Calculations on Bi_As (9-fold site) in CaRh6As4 in P-6m2 (1 in 12) with r²SCAN yield a ΔE_sub of 1.98 eV.
Calculations on MoNiB2 in P2_1/m with rVV10 yield a calculated E_gap of 0.00 eV.
With vdW-DF-cx, we obtain for Pd_Ir (site 1 of 2) in Ti6Ir7Al16 in Fm-3m (1 in 7) a density of electronic states g(E) within roughly 0.4 eV on either side of the Fermi level of 0.463 states/eV per atom.
With MACE-MPA-0 (machine-learned potential), we obtain for In substituting for Hg in Rb2NaHgF6 in Fm-3m (1 in 4) a ΔE_sub of -6.09 eV.
Calculations on CaScNi2Al4 in Amm2 with PBEsol yield a θ_D^el of 488.7 K.
With PBEsol, we obtain for MoNiP in Pnma a density of electronic states g(E) within roughly 0.4 eV on either side of the Fermi level of 0.753 states/eV per atom, a shear modulus (VRH average) of 84.94 GPa, a modulus of elasticity (Hill average) of 230.0 GPa, a ν_VRH of 0.354, a polycrystalline longitudinal elastic wave velocity v_l of 6.622 km s⁻¹ and a transverse acoustic velocity v_T in polycrystalline form of 3.150 km s⁻¹.
With HSE03, we obtain for HfTiB4 in I-4m2 a calculated E_gap of 0.00 eV.
Calculations on the (101) surface of ThCl4 in I41/a (11.5 Å film) with PET-OMat-S (machine-learned potential) yield a surface energy per unit area of 0.06 J/m^2.